Computed values

Within DD-PBE0 on HSE06 geometries, the magnesium–arsenic complex (Mg_Ga–As_N) in wurtzite GaN (charge 0, spin 1/2, about C3v symmetry, nucleus: Ga with 3 N at 1.92 to 1.94 Å and 1 As at 2.29 Å, 2.29 Å from the atom with the most spin, mean of 3 alike) is found to have an e²qQ/h for ⁶⁹Ga of 12.9 MHz and a local spin population from Voronoi analysis of 0.015 electrons.

Within DD-PBE0 on HSE06 geometries, the lithium–aluminum complex (Li_Ga–Al_Ga) in beta-Ga2O3 (C2/m) (charge 0, spin 1, on the Ga site with 4 O at a mean 1.84 Å and the Ga site with 6 O at a mean 2.00 Å, about C1 symmetry, nucleus: Ga with 4 O at 1.81 to 1.89 Å, 1.89 Å from the atom with the most spin) is found to have an e²qQ/h for ⁶⁹Ga of -24.7 MHz and a local spin population from Voronoi analysis of -0.006 electrons.